First-principles data

Task: estimate the PBEsol result for the β-Pu2O3 (10-11) surface (8.5 Å thin film).
Answer: largest spin moment on one atom 4.150 μB

Q: What does PBEsol+D3(BJ) give for the (001) surface of KTlCl4 (space group I41/a) (11.3 Å film)?
A: The electron affinity is 4.96 eV.

Task: estimate the HSE06 result for the C_Ge defect in SnGeSi (space group I-4m2, tetragonal) (C doping level: 10%).
Answer: calculated widest gap near the Fermi level 0.626 eV and calculated gap between filled and empty levels 0.626 eV

Task: estimate the PBEsol+DMFT result for a (111)-oriented slab of Al2Ti6C (approximately 14 Å thick, indexed in the unit cell of the ordered structure).
Answer: calculated band gap 0.00 eV

Q: What does PET-OMat-S (machine-learned potential) give for GaPt2SrGe (space group P4/nmm, tetragonal)?
A: The volume is 20.2 Å³ per atom.

Q: What does rev-vdW-DF2 give for a two-dimensional structure of BiSbSeTe2 (space group R3m, rhombohedral) (1 ML)?
A: The energy of formation is -0.14 eV per atom.

Task: estimate the MACE-MPA-0 (machine-learned potential) result for P substituting for N in LaIr2B2N (space group I4/mmm) (1 in 5).
Answer: substitution energy 2.17 eV

Q: What does HSE03 give for a sheet of VPdTe4 (space group Cm) (1 layer) (remark: doubtful: this k-mesh is coarse for a metal)?
A: The work function is 4.77 eV.